Computed values

Al4 Co3 Cu1 in P4/mmm, tetragonal (uniaxial strain ∥ [100]: +2.4%) was studied in revTPSS, where its density of states N(E) averaged over approximately E_F ± 0.2 eV equals 0.430 states/eV per atom. 413 MAX phase Ti4AlN3 ((10-10) in-plane biaxial strain of +3%) was studied in r2SCAN, where its theoretical band gap equals 0.00 eV. Experimentally, unstrained Ti4AlN3 (P63/mmc) has a band gap of 0 eV (a metal, no gap). Br1 Cs1 F2 in R-3m, rhombohedral was studied in RS-DDH, where its theoretical min. direct gap equals 7.577 eV. lanthanum yttriate in Pm-3m, cubic was studied in HSE06, where its energy at which optical absorption first reaches 10 per micrometre equals 4.900 eV, its reflectivity at 589 nm equals 13.07 %, its refractive index n (λ = 589 nm) equals 2.133, its imaginary part of the refractive index at 589 nm equals 0.000, its refractive index n (λ = 193 nm) equals 2.417 and its imaginary part of the refractive index at 193 nm equals 1.425.